Calculated properties

Task: estimate the DFT-HSE06 result for the (100) face of Ni-Fe compound Ni$_{3}$Fe in P4/nmm (6.1 Å film).
Answer: electron work function 4.1 eV

Task: estimate the DFT-PBEsol result for the (110) face of Ca-Mg-Au compound Ca$_{2}$MgAu in P4/mmm (7.6 Å film).
Answer: electron work function 2.9 eV

Q: What does vdW-DF3-opt2 give for the (110) face of LiScIrSb (lithium scandium iridium antimonide) in F$\bar{4}$3m (11.3 Å film)?
A: The electron work function is 2.9 eV.

Task: estimate the DFT-HSE06 result for the (110) face of Mn-Fe-Ni compound Mn$_{4}$FeNi$_{5}$ in P4/mmm (7.7 Å film) (remark: doubtful).
Answer: electron work function 4.0 eV

Task: estimate the DFT-HSE06 result for the (11$\bar{2}$0) face of BaSrPtSi (barium strontium platinum silicide) in R3m (4.3 Å film).
Answer: electron work function 2.6 eV

Q: What does r2SCAN+SOC give for the Ge$_{2}$SiTi$_{3}$Zr$_{3}$ (10$\bar{1}$0) surface in P$\bar{6}$2m (6.1 Å film)?
A: The electron work function is 3.6 eV.

Task: estimate the MS0 result for the (110) surface of AuO in I41/a (12.0 Å film).
Answer: electron work function 6.1 eV

Task: estimate the r2SCAN+SOC result for the (110) face of Ta-Nb-W compound Ta$_{4}$NbW in P4/mmm (9.2 Å film).
Answer: electron work function 4.8 eV